InGaZnO₄ (space group R3m) doped with 1.4×10²¹ cm⁻³ P on 11.1% of the Ga sites, crystal with Ga and Zn in separate layers, periodic array of neutral dopants, at the undoped r2SCAN lattice, site symmetry m, no spin-orbit coupling; HSE06 on r²SCAN geometries (remark: not checked against measurements; another form is close in energy, and other methods may prefer it); ΔE_V on doping (host-core aligned): -0.116 eV; Bloch character retained by the valence band edge: 91 %; P character of the VBM: 0.1 %; ΔE_C on doping (host-core aligned): -0.420 eV; spectral weight retained by the conduction band edge: 96 %; fraction of the conduction band edge state on phosphorus: 2.0 %
rutile GeO2 (P42/mnm) with F on 1.04% of the O sites (7.5×10²⁰ cm⁻³), periodic array of neutral dopants, at the undoped r2SCAN lattice, no spin-orbit coupling; LAK on r²SCAN geometries (remark: not checked against measurements); ΔE_V on doping (host-core aligned): -0.026 eV; Bloch character retained by the valence band edge: 98 %; F character of the VBM: 0.1 %; ΔE_C on doping (host-core aligned): -0.070 eV; spectral weight retained by the conduction band edge: 99 %; fraction of the conduction band edge state on fluorine: 0.3 %
Sb-doped InGaZnO₄ (R3m, 4% of In sites, 4.9×10²⁰ cm⁻³), crystal with Ga and Zn in separate layers, periodic array of neutral dopants, at the undoped r2SCAN lattice, no spin-orbit coupling; LAK on r²SCAN geometries (remark: not checked against measurements); ΔE_V on doping (host-core aligned): -0.004 eV; Bloch character retained by the valence band edge: 100 %; Sb character of the VBM: 0.0 %
Si-doped α-Ga₂O₃ (R-3c) with 3.12% of the Ga sites substituted (1.3×10²¹ cm⁻³), periodic array of neutral dopants, at the undoped r2SCAN lattice, no spin-orbit coupling; TASK on r²SCAN geometries (remark: not checked against measurements); ΔE_V on doping (host-core aligned): -0.015 eV; Bloch character retained by the valence band edge: 95 %; Si character of the VBM: 0.0 %; ΔE_C on doping (host-core aligned): -0.093 eV; spectral weight retained by the conduction band edge: 99 %; fraction of the conduction band edge state on silicon: 1.0 %
F-43m phase of GaSb with Si-for-Ga substitution at 6.25% of the Ga positions (doping level 1.1×10²¹ cm⁻³), periodic array of neutral dopants, at the undoped r2SCAN+rVV10 lattice, no spin-orbit coupling; TASK on r²SCAN geometries (remark: not checked against measurements); ΔE_V on doping (host-core aligned): -0.100 eV; Bloch character retained by the valence band edge: 98 %; Si character of the VBM: 0.7 %; ΔE_C on doping (host-core aligned): -0.180 eV; spectral weight retained by the conduction band edge: 94 %; fraction of the conduction band edge state on silicon: 4.8 %
bromine-doped γ-InSe, R3m, with Br substituting for 3.12% of the Se atoms (5.3×10²⁰ /cm³), bulk layered crystal, periodic array of neutral dopants, site beside 3 In (in its layer's upper half, along z), at the undoped r2SCAN+rVV10 lattice, site symmetry 3m, no spin-orbit coupling; HSE06 on r²SCAN+rVV10 geometries (remark: not checked against measurements; another form is close in energy, and other methods may prefer it); ΔE_V on doping (host-core aligned): -0.060 eV; Bloch character retained by the valence band edge: 98 %; Br character of the VBM: 0.7 %; ΔE_C on doping (host-core aligned): -0.088 eV; spectral weight retained by the conduction band edge: 99 %; fraction of the conduction band edge state on bromine: 1.3 %
2H-WS2 (P63/mmc) with Tc on 4.17% of the W sites (7.7×10²⁰ cm⁻³), bulk layered crystal, periodic array of neutral dopants, at the undoped r2SCAN+rVV10 lattice, site symmetry mm2, no spin-orbit coupling; TASK on r²SCAN+rVV10 geometries (remark: not checked against measurements; another form is close in energy, and other methods may prefer it); ΔE_V on doping (host-core aligned): -0.047 eV; Bloch character retained by the valence band edge: 94 %; Tc character of the VBM: 5.2 %; minority-spin VBM minus majority-spin VBM: 0.047 eV; ΔE_C on doping (host-core aligned): -0.006 eV; spectral weight retained by the conduction band edge: 75 %
I_Se-doped wurtzite CdSe (P63mc, 1.39% of Se sites, 2.4×10²⁰ cm⁻³), periodic array of neutral dopants, at the undoped r2SCAN+rVV10 lattice, no spin-orbit coupling; LAK on r²SCAN geometries (remark: not checked against measurements); ΔE_V on doping (host-core aligned): -0.018 eV; Bloch character retained by the valence band edge: 99 %; I character of the VBM: 0.2 %; ΔE_C on doping (host-core aligned): -0.011 eV; spectral weight retained by the conduction band edge: 100 %; fraction of the conduction band edge state on iodine: 0.4 %